Computed values

tetragonal Cl5 Ga1 K4 (I4/m, #87) by r2SCAN+rVV10 → calculated direct gap Eg^dir 3.85 eV
orthorhombic Ge1 Ir1 La1 Si1 (Cmcm, #63) by r2SCAN → perceptual lightness L* 73, CIE 1976 a* coordinate 1, b* value 4, CIE 1976 a,b chroma 4
ScHfFe2 (P4/mmm) by r2SCAN → interband imaginary permittivity ε″ at 0.5 eV 41, interband imaginary permittivity ε″ at 0.75 eV 31, interband imaginary permittivity ε″ at 1 eV 33, interband imaginary permittivity ε″ at 1.25 eV 35, interband imaginary permittivity ε″ at 1.5 eV 33, interband imaginary permittivity ε″ at 2 eV 22
UPu2S6 (Immm) by HSE06 → calculated direct gap Eg^dir 0.50 eV
monoclinic Br3 La6 Ni1 Os2 (C2/m, #12) by r2SCAN+rVV10 → 5d orbital population per Os atom (occupied states) 7.1, occupied Os 5d band center relative to the Fermi level -1.87 eV, 4p orbital population per Br atom (occupied states) 5.4, occupied Br 4p band center relative to the Fermi level -5.42 eV
monoclinic Au3 Ge1 In1 (P21/m, #11) by r2SCAN → ωp 5.41 eV, vF,rms 8.19 ×10⁵ m/s, product of resistivity and mean free path 14.4 ×10⁻¹⁶ Ω m², plasma frequency along the direction where it is lowest 4.98 eV, maximum plasma frequency 5.73 eV, product of resistivity and electron mean free path along the most favourable axis 13.1 ×10⁻¹⁶ Ω m²
HgZnCr2O8 (P-3m1) by r2SCAN → calculated lowest direct energy gap with spin–orbit effects 2.27 eV
Ta4Ru5Ga (P4/mmm) by r2SCAN → ωp 3.93 eV, vF,rms 3.85 ×10⁵ m/s, product of resistivity and mean free path 14.3 ×10⁻¹⁶ Ω m², plasma frequency along the direction where it is lowest 1.49 eV, maximum plasma frequency 4.70 eV, product of resistivity and electron mean free path along the most favourable axis 10.4 ×10⁻¹⁶ Ω m²
monoclinic P2 S6 Sn2 (P21/c, #14) by r2SCAN → hole effective mass at 18° from the normal to the ab plane 0.52 m0, b-axis hole effective mass 0.92 m0, m* of holes at 18° from the a-axis 3.2 m0
trigonal Ir2 Mg1 O6 (P321, #150) by r2SCAN → K0 229 GPa
monoclinic Ba1 Fe4 O7 Y1 (C2, #5) by r2SCAN+U → avg. Bader vol. (Ba) 24.2 Å^3, avg. Bader vol. (Y) 12.4 Å^3, avg. Bader vol. (Fe) 10.7 Å^3, avg. Bader vol. (O) 14.3 Å^3
monoclinic H6 N4 O4 Pt1 (C2/m, #12) by r2SCAN+rVV10 → 1s orbital population per H atom (occupied states) 0.4, band center ε_1s − E_VBM of occupied H states -6.86 eV